Calculated properties

formula & space group & case & functional & remark & formation energy E$_{f}$ [eV] \\
\hline
monoclinic Al$_{5}$In$_{3}$P$_{6}$Sb$_{2}$ & Cm, no. 8 & neutral aluminum vacancy (site 5 of 5), 48-atom cell, μ$_{i}$ = μ$_{i}$(pure element) & DFT-HSE06 & doubtful: it includes the strain energy of another functional's geometry & 5.4 \\
cubic Zn$_{3}$Zr & Pm$\bar{3}$m, no. 221 & neutral zinc on the zirconium site, 32-site supercell, μ_Zr at the Zr-rich limit & TM & doubtful: it includes the strain energy of another functional's geometry & 2.3 \\
tetragonal BaIn$_{2}$PtRh & P4/nmm, no. 129 & neutral barium vacancy, 30-atom cell, μ$_{i}$ = μ$_{i}$(pure element) & MS1 & doubtful: it includes the strain energy of another functional's geometry & 3.7 \\
trigonal CdHgSSe & P3m1, no. 156 & neutral selenium vacancy (site 2 of 3), 36-atom cell, μ$_{i}$ = μ$_{i}$(pure element) & DFT-HSE06 & doubtful: it includes the strain energy of another functional's geometry & 2.0 \\